DFT results

formula  symmetry  system  theory  formation energy [eV]
KLi2PS4  I-42m  neutral Li-on-P antisite, 32-atom cell, from the pure elements  DFT-LDA  3.28